Formula  Case  Method  Remark  Result
NH$_{2}$OH binding to [Pt(H$_{2}$O)$_{4}$]²⁺ in water (giving [Pt(NH$_{2}$OH)(H$_{2}$O)$_{3}$]²⁺ + H$_{2}$O)  ligand, in any protonation state: hydroxylamine  r²SCAN-D4/SMD//B3LYP-D4 with 12 explicit outer waters  the same calculation in ωB97M-V/SMD missed its lab check; the method's mean absolute error on like measurements is 1.9 log units  log10 of the complex formation constant at 25 °C 13.1
the reaction CCHCCH2O* → CCHCCHO* + H* on Ru(10-11)  -  RPBE//rev-vdW-DF2  -  reaction barrier measured from the adsorbed reactant 0.38 eV
bond-breaking step that turns adsorbed CH$_{3}$NH into adsorbed CH$_{2}$NH plus hydrogen adatom on N/Ti-terminated TiN(100)  -  r²SCAN+rVV10//rev-vdW-DF2  the same calculation in rev-vdW-DF2 missed its lab check; the top lies below the separated reactants or products  reaction barrier measured from the adsorbed reactant 1.07 eV
bare W(110) surface  reaction HfCl4 → HfCl3* + Cl* at a full inhibitor layer of butylphosphonic acid (bound by BuPO3H2 → PC4H10O3* + ½ H2; 5.4 per nm²), less one molecule per cell,, 1.48 nm² cell  rev-vdW-DF2//r²SCAN+rVV10  not checked against measurements; the inhibitors move aside, over an unknown barrier; the reference layer relaxed to a lower form; the top may be a constrained point on the way into the layer  transition-state energy relative to the separated reactants 0.72 eV; transition-state energy difference between the inhibited and uninhibited surfaces (inhibited − uninhibited, each at its best site) 3.34 eV